Computed values

Calculations on the point defect Ga_Al in AlAs (electrically neutral) with HSE06 (partly with r2SCAN force constants) + T-matrix and Boltzmann transport (remark: the same calculation in r2SCAN missed its lab check) yield a defect density threshold for 10% suppression of κ_ph at room temperature of 1.2e+19 cm⁻³ and a defect density threshold for 50% suppression of κ_ph at room temperature of 1.7e+20 cm⁻³.
With PBEsol (partly with r2SCAN force constants) + T-matrix and Boltzmann transport, we obtain for the point defect N_i in MgO (q = -1, without phonon-carrier scattering) (remark: the same calculation in r2SCAN missed its lab check on dopants that give free carriers; the defect's scattering is probably a little low; rough, as an atom is too loosely held to be harmonic) a defect density threshold for 10% suppression of κ_ph at room temperature of 1.2e+19 cm⁻³ and a defect density threshold for 50% suppression of κ_ph at room temperature of 1.6e+20 cm⁻³.
With HSE06 (partly with r2SCAN force constants) + T-matrix and Boltzmann transport, we obtain for the point defect P_N in GaN (direction-averaged value for charge-neutral defects) (remark: the same calculation in r2SCAN missed its lab check) a defect density threshold for 10% suppression of κ_ph at room temperature of 1.8e+19 cm⁻³ and a defect density threshold for 50% suppression of κ_ph at room temperature of 3.2e+20 cm⁻³.
With PBEsol (partly with r2SCAN force constants) + T-matrix and Boltzmann transport, we obtain for Ge on Si's site in 3C-SiC [F-43m] (neutral) (remark: the same calculation in r2SCAN missed its lab check; may not be converged in the phonon mesh) a defect density threshold for 10% suppression of κ_ph at room temperature of 4.9e+18 cm⁻³ and a defect density threshold for 50% suppression of κ_ph at room temperature of 1e+20 cm⁻³.
Calculations on the point defect As_Ga in GaInO4Zn [R3m, #160] (orientationally averaged, ordered configuration, +2 charge state, without scattering by free carriers) with PBEsol (partly with r2SCAN force constants) + T-matrix and Boltzmann transport (remark: the same calculation in r2SCAN missed its lab check on dopants that give free carriers; the defect's scattering is probably a little low; the real, disordered material conducts heat much less well) yield a defect density threshold for 10% suppression of κ_ph at room temperature of 1.1e+20 cm⁻³.
Calculations on the point defect In_Ga in GaSb (electrically neutral) with PBEsol (partly with r2SCAN force constants) + T-matrix and Boltzmann transport (remark: the same calculation in r2SCAN missed its lab check; the host's gap nearly or wholly closes in this functional) yield a defect density threshold for 10% suppression of κ_ph at room temperature of 1.8e+19 cm⁻³ and a defect density threshold for 50% suppression of κ_ph at room temperature of 4.4e+20 cm⁻³.
With PBEsol (partly with r2SCAN force constants) + T-matrix and Boltzmann transport, we obtain for interstitial Fe in bixbyite In2O3 [Ia-3] (charge +3, 5 unpaired electrons, no free-carrier scattering) (remark: the same calculation in r2SCAN missed its lab check on dopants that give free carriers; the defect's scattering is probably a little low; leaves out scattering by the defect's spin or reorientation; rough, as an atom is too loosely held to be harmonic) a defect density threshold for 10% suppression of κ_ph at room temperature of 3.7e+18 cm⁻³ and a defect density threshold for 50% suppression of κ_ph at room temperature of 7.9e+19 cm⁻³.
Calculations on the point defect P_Ga in beta-Ga2O3 (tetrahedral Ga site, +2 charge state, free-carrier scattering neglected, directionally averaged) with HSE06 (partly with r2SCAN force constants) + T-matrix and Boltzmann transport (remark: the same calculation in r2SCAN missed its lab check on dopants that give free carriers; the defect's scattering is probably a little low) yield a defect density threshold for 10% suppression of κ_ph at room temperature of 5.4e+19 cm⁻³ and a defect density threshold for 50% suppression of κ_ph at room temperature of 9.5e+20 cm⁻³.